monoclinic TiSnSe₄ (C2/m), (100)-plane biaxial strain: +2.4%
functional: rVV10
density of states within about 0.2 eV of the Fermi energy: 0.414 states/eV per atom
strain energy Es: 6.930 meV/atom
average in-plane stress (tensile positive): 1.883 GPa

rhombohedral TlCoF₆ (R3̄)
functional: PBEsol+SOC
density of states within about 0.2 eV of the Fermi energy: 0.714 states/eV per atom
largest on-site spin moment: 3.062 Bohr magnetons
largest magnitude of the atomic orbital moment μL: 0.230 Bohr magnetons

TiTaCo2Si2 (Amm2)
functional: r2SCAN+SOC
density of states within about 0.2 eV of the Fermi energy: 0.659 states/eV per atom

Pd2InTi (P4/mmm)
functional: r2SCAN-L
density of states within about 0.2 eV of the Fermi energy: 0.590 states/eV per atom
mean Fermi speed: 3.381 10⁵ m/s

trigonal Zr₃S₂Se₂Te₂ (P3m1)
functional: LDA
density of states within about 0.2 eV of the Fermi energy: 0.259 states/eV per atom

monoclinic ZrTiVSi₆ (Cm)
functional: N12
density of states within about 0.2 eV of the Fermi energy: 0.587 states/eV per atom

orthorhombic Al₃Ni₂ (Immm), (100)-plane biaxial strain: +1%
functional: r2SCAN
density of states within about 0.2 eV of the Fermi energy: 0.421 states/eV per atom
strain energy Es: 2.093 meV/atom
average in-plane stress (tensile positive): 2.487 GPa

orthorhombic HfMg₅ (Cmmm)
functional: LDA
density of states within about 0.2 eV of the Fermi energy: 0.666 states/eV per atom

rhombohedral Zr₃Mg₂ (R3̄m), same cell size and shape as Ti₃Mg₂
functional: PBEsol
density of states within about 0.2 eV of the Fermi energy: 1.109 states/eV per atom

orthorhombic YCuAg (Cmcm)
functional: r2SCAN
density of states within about 0.2 eV of the Fermi energy: 0.579 states/eV per atom
direction-averaged Drude plasma frequency: 4.602 eV
direction-averaged ρλ: 13.24 10⁻¹⁶ Ω m²

cubic CoN (F4̄3m), at p = 3 GPa
functional: rSCAN
density of states within about 0.2 eV of the Fermi energy: 0.707 states/eV per atom
mean Fermi speed: 5.055 10⁵ m/s

tetragonal BaAg₃Pb (I4mm)
functional: WC
density of states within about 0.2 eV of the Fermi energy: 0.484 states/eV per atom

cubic SrIn₅ (F4̄3m)
functional: HSE06
remark: doubtful
density of states within about 0.2 eV of the Fermi energy: 0.554 states/eV per atom

orthorhombic OsOBr₂ (Immm)
functional: HISS+SOC
density of states within about 0.2 eV of the Fermi energy: 0.185 states/eV per atom
mean Fermi speed: 9.678 10⁵ m/s

LaIrGe2Si (I4mm)
functional: PBEsol
density of states within about 0.2 eV of the Fermi energy: 0.327 states/eV per atom
G_VRH: 60.19 GPa
VRH Young's modulus: 154.6 GPa
elastic modulus C11: 210.0 GPa
elastic modulus C12: 62.50 GPa
elastic modulus C13: 85.09 GPa

tetragonal AgCuAl₆ (P4/mmm)
functional: rSCAN
density of states within about 0.2 eV of the Fermi energy: 0.339 states/eV per atom

tetragonal TiVSi (P4/nmm), uniaxially strained by +2% along [100], zero transverse strain
functional: WC
density of states within about 0.2 eV of the Fermi energy: 0.560 states/eV per atom

hexagonal MoRh₅ (P6̄2m)
functional: PBEsol
density of states within about 0.2 eV of the Fermi energy: 1.115 states/eV per atom
G_VRH: 138.1 GPa
VRH Young's modulus: 359.4 GPa
elastic modulus C11: 505.9 GPa
elastic modulus C12: 199.9 GPa
elastic modulus C13: 186.3 GPa

tetragonal AgLaCu (P4/nmm)
functional: HSE06
density of states within about 0.2 eV of the Fermi energy: 0.652 states/eV per atom
G_VRH: 19.91 GPa
VRH Young's modulus: 53.12 GPa
elastic modulus C11: 71.13 GPa
elastic modulus C12: 37.57 GPa
elastic modulus C13: 45.43 GPa

orthorhombic Co₃In₂Ge₂ (Immm)
functional: HSE03
density of states within about 0.2 eV of the Fermi energy: 0.335 states/eV per atom

trigonal HfSn₂Te₆ (P3̄m1)
functional: LDA
density of states within about 0.2 eV of the Fermi energy: 0.379 states/eV per atom

PtGe (P3m1)
functional: LDA
density of states within about 0.2 eV of the Fermi energy: 0.534 states/eV per atom

orthorhombic SnSi₃ (Cmcm), (001)-plane biaxial strain: -1%
functional: LAK
density of states within about 0.2 eV of the Fermi energy: 0.069 states/eV per atom

tetragonal MgFeO₂ (P4/mmm)
functional: PBEsol
density of states within about 0.2 eV of the Fermi energy: 0.570 states/eV per atom
mean Fermi speed: 2.305 10⁵ m/s
spin polarization around the Fermi energy: -85.19 %
G_VRH: 82.34 GPa
VRH Young's modulus: 213.0 GPa
elastic modulus C11: 282.4 GPa

hexagonal Cu₅Si (P6̄2m), uniaxially strained by -3% along [112̄0], zero transverse strain
functional: mBEEF
density of states within about 0.2 eV of the Fermi energy: 0.279 states/eV per atom
strain energy Es: 8.532 meV/atom
σ_uniaxial (tensile > 0): -7.044 GPa

tetragonal TaCo₂B₂ (I4/mmm), (110)-plane biaxial strain: -1.5%
functional: AM05
density of states within about 0.2 eV of the Fermi energy: 0.566 states/eV per atom
strain energy Es: 9.928 meV/atom
average in-plane stress (tensile positive): -11.50 GPa

tetragonal CsZn₄BiAs₂ (P4/mmm), -2% [001] uniaxial strain
functional: r2SCAN
density of states within about 0.2 eV of the Fermi energy: 0.066 states/eV per atom
strain energy Es: 1.352 meV/atom
σ_uniaxial (tensile > 0): -0.856 GPa

rhombohedral Ti₃Ga₂ (R3̄m)
functional: r2SCAN
density of states within about 0.2 eV of the Fermi energy: 0.573 states/eV per atom
spin polarization around the Fermi energy: -29.28 %
largest on-site spin moment: 0.784 Bohr magnetons

hexagonal ZrRh₂ (P6₃/mmc)
functional: r2SCAN+rVV10
density of states within about 0.2 eV of the Fermi energy: 0.518 states/eV per atom

trigonal Zn₂Si (P3̄m1)
functional: r2SCAN
density of states within about 0.2 eV of the Fermi energy: 0.288 states/eV per atom
mean Fermi speed: 13.46 10⁵ m/s
direction-averaged Drude plasma frequency: 12.00 eV
basal-plane Drude plasma energy ħω_p: 11.83 eV
unscreened plasma frequency along c: 12.32 eV
direction-averaged ρλ: 5.739 10⁻¹⁶ Ω m²

L12 MnPt₃ (Pm3̄m)
functional: HLE17
density of states within about 0.2 eV of the Fermi energy: 0.857 states/eV per atom
mean Fermi speed: 4.110 10⁵ m/s
spin polarization around the Fermi energy: -11.64 %
largest on-site spin moment: 4.313 Bohr magnetons
experiment: ordered moment = 3.72 μB (for Mn, Mn site, incompletely ordered alloy, polarized neutron diffraction)

PdAu (R-3m)
functional: HISS
density of states within about 0.2 eV of the Fermi energy: 0.358 states/eV per atom
mean Fermi speed: 7.656 10⁵ m/s